First-principles data

According to HISS, oxygen interstitial close to the amorphous HfO2/amorphous InGaZnO4 interface (d = 4.5 Å from interface 2 into a-InGaZnO4, bonding: 2 O (q = +2), 1 In + 2 Zn (q = -2)) (remark: one site in one model; a metastable level in HSE06; its depth differs with its charge; the same calculation in HSE06 missed its lab check) has a thermodynamic transition level ε(0/-1) relative to the valence band maximum of amorphous InGaZnO4 of 2.36 eV.
At the TASK level, O-site C with added H close to the a-SiO2/a-InGaZnO4 interface (within non-crystalline InGaZnO4, 2.5 Å from interface no. 2) (remark: one site in one model; the glass itself may hold the carrier; the passivant doesn't stay bonded at the defect; includes a wider rearrangement of the stack; an unsure charge correction; its depth differs with its charge; the same calculation in HSE06 missed its lab check) shows a thermodynamic transition level ε(+7/+5) relative to the valence band maximum of amorphous InGaZnO4 of 1.56 eV and a thermodynamic transition level ε(+5/-1) relative to the valence band maximum of amorphous InGaZnO4 of 1.55 eV.